Calculated properties

LiGe3SbTe5 in R3m was studied in r2SCAN meta-GGA, where its theoretical density equals 5.82 g/cm^3, its energy relative to competing phases equals 50 meV/atom and its atomisation energy per atom equals 2.92 eV/atom. Zr3Zn3O in Fd-3m was studied in r2SCAN meta-GGA, where its theoretical density equals 7.32 g/cm^3, its energy relative to competing phases equals 14 meV/atom, its atomisation energy per atom equals 4.55 eV/atom and its Fermi-level density of states equals 0.60 per eV per atom.